compound, space group, case, functional, remark, result
Ta₂MoZn, P4/mmm, -, r2SCAN+SOC, -, mean density of states in a window of roughly ±0.4 eV centred on EF 0.443 states/eV per atom
Sc₅S₆, C2/m, -, r2SCAN+rVV10, -, mean density of states in a window of roughly ±0.4 eV centred on EF 0.384 states/eV per atom
BaRh₂P₂, I4/mmm, "neutral vacancy on the Ba sublattice, simulation box of 25 atoms", optB86b-vdW, -, mean density of states in a window of roughly ±0.4 eV centred on EF 0.625 states/eV per atom
Hf₄ZrRh, P4/mmm, -, DFT (r2SCAN), -, mean density of states in a window of roughly ±0.4 eV centred on EF 1.006 states/eV per atom
ordered Hf₀.₅Ti₃.₅CN, Pmm2, "neutral vacancy on the Ti sublattice (site 2 of 5), simulation box of 36 atoms", DFT-PBEsol, -, mean density of states in a window of roughly ±0.4 eV centred on EF 0.671 states/eV per atom
BaCoSi, P4/nmm, -, hybrid DFT (HSE06), -, mean density of states in a window of roughly ±0.4 eV centred on EF 0.373 states/eV per atom; spin polarization P close to the Fermi level -18.11 %; largest on-site spin moment 0.067 μ_B
Ti₁₀Ga₆C, P3̄1m, "Ta substituting for Ti (site 1 of 3), with 5% tantalum", r2SCAN+SOC, -, mean density of states in a window of roughly ±0.4 eV centred on EF 0.809 states/eV per atom
Mo2Ir3B5, Imm2, "neutral C interstitial, 50-atom cell", r2SCAN+SOC, -, mean density of states in a window of roughly ±0.4 eV centred on EF 0.380 states/eV per atom
CrPd5Te, P4/mmm, "neutral Pd-on-Te antisite, 28-atom cell", DFT-PBEsol, not the ground state, mean density of states in a window of roughly ±0.4 eV centred on EF 0.876 states/eV per atom; spin polarization P close to the Fermi level 56.96 %; net spin magnetic moment per cell 11.33 μ_B; largest on-site spin moment 2.921 μ_B
NbMo₁₅, Pm3̄m, "neutral vacancy on the Mo sublattice (site 2 of 4), simulation box of 32 atoms", DFT-PBEsol, -, mean density of states in a window of roughly ±0.4 eV centred on EF 0.623 states/eV per atom
Ca4GaP, P4/mmm, "Al substituting for Ga, 25% Al", DFT (r2SCAN), -, mean density of states in a window of roughly ±0.4 eV centred on EF 0.405 states/eV per atom
TaMoN, P4/nmm, "Na substituting for Ta, 1-in-8 replacement", r2SCAN+SOC, -, mean density of states in a window of roughly ±0.4 eV centred on EF 0.295 states/eV per atom
PtPdAgGa, P4mm, "neutral Pt-on-Pd antisite, 32-atom cell", MS-PBEl, -, mean density of states in a window of roughly ±0.4 eV centred on EF 0.258 states/eV per atom
Ca3Pt2Rh2Ge4, Immm, "neutral Pt vacancy, 33-atom cell", DFT-PBEsol, -, mean density of states in a window of roughly ±0.4 eV centred on EF 0.422 states/eV per atom
Cr₂Hf₂C₃, R3m, -, rev-vdW-DF2, -, mean density of states in a window of roughly ±0.4 eV centred on EF 0.534 states/eV per atom; largest on-site spin moment 0.000 μ_B
Hf5Te8, C2/m, "S substituting for Te (site 1 of 3), 1 in 16", DFT (r2SCAN), -, mean density of states in a window of roughly ±0.4 eV centred on EF 0.441 states/eV per atom